crystal; symmetry; system; functional; remark; result
A15 Mo3Ge; Pm-3n; -; DFT-LDA; -; mean density of states in a window of roughly ±0.4 eV centred on EF 0.509 states/eV per atom
monoclinic Hf3ZrS7Se; Pm; -; r2SCAN+D3(BJ); -; "a-axis lattice constant 6.333 Å; cell length b 3.659 Å; unit-cell edge length c 11.85 Å"
hexagonal MoSTe; P6_3mc; N substitutional on S, 1 in 8; HSEsol; -; computed occupied-unoccupied gap 0.000 eV
Cu3Au-type PtCu3; -; -; rMS-RPBEl; -; mean density of states in a window of roughly ±0.4 eV centred on EF 0.513 states/eV per atom
tetragonal Hf2Rh2In(100) surface; P4/mbm; 3.8 Å film; PBEsol+DMFT; -; computed Eg 0.00 eV
orthorhombic HgPbSn4TeSSe4; Cmmm; -; r2SCAN meta-GGA; -; "theoretical density 6.834 g/cm³; ⟨dNN⟩ 2.909 Å; a-axis lattice constant 5.930 Å; cell length b 18.21 Å; unit-cell edge length c 6.111 Å; average nearest-neighbor distance around Pb (CN = 6) 3.045 Å"
MoNi2Zn; -; (110) film, about 7 Å thick, with Ti for the outermost Mo; HSE06 hybrid DFT; -; mean density of states in a window of roughly ±0.2 eV centred on EF 0.536 states/eV per atom
Ni4CuSn; C2/m; (100) surface, 11.5 Å film; vdW-DF; -; mean density of states in a window of roughly ±0.2 eV centred on EF 1.132 states/eV per atom
orthorhombic NaLi2BiO4; Fmmm; -; r2SCAN meta-GGA; -; "median optical excitation energy 5.778 eV; alloy formation enthalpy from the I4/mmm parent compounds Li3BiO4 and Na3BiO4 17.09 meV/atom"
triclinic FeCo7Ni2; P-1; -; r2SCAN meta-GGA; -; "a-axis lattice constant 4.297 Å; cell length b 4.311 Å; unit-cell edge length c 6.548 Å"
rhombohedral Hg2Zn5Te7; R3m; neutral vacancy on the Te sublattice (site 1 of 7), 42-atom cell, from the pure elements; HSE06 hybrid DFT; doubtful: it includes the strain energy of another functional's geometry; formation enthalpy 2.13 eV
hexagonal Mg2FeGa3; P6_3/mmc; neutral antisite Mg on the Ga sublattice, 36-atom cell; HSE06 hybrid DFT; -; "mean density of states in a window of roughly ±0.4 eV centred on EF 0.269 states/eV per atom; near-EF spin polarization -14.74 %; net magnetic moment of the simulation cell (spin only) 12.92 μB; highest spin moment of any atom 2.678 μB"